First-principles data

1. Na$_{3}$Pb$_{2}$PaTe$_{6}$ (No. 12): r2SCAN+rVV10 shifted to the HSE06 gap theoretical offset of the absorption onset above the band gap 0.35 eV, photon energy at which the direct absorption coefficient reaches 10 μm⁻¹ 2.33 eV, α at 589 nm (direct transitions only) 0.60 per μm, maximum theoretical PV efficiency for a 0.5-micrometer-thick absorber (direct absorption only) 17.1 %
2. Pd2Pt3Sn2 (C2/m): r2SCAN meta-GGA Sn 5p electron count per atom (filled states) 2.5, centre of gravity of the occupied Sn 5p states with respect to the Fermi energy -4.28 eV
3. La$_{2}$MnO$_{2}$Se$_{2}$ (No. 115): HSE06 hybrid DFT theoretical smallest valence-to-conduction band separation at the same k-point 3.32 eV
4. Tl$_{2}$SiSe$_{3}$ (No. 2): r2SCAN+rVV10 dE_g/dP -121 meV/GPa, theoretical ∂E$_{g}$/∂(ln V) 2.55 eV, theoretical derivative of the smallest direct gap with respect to ln V 3.44 eV, bulk modulus 21.1 GPa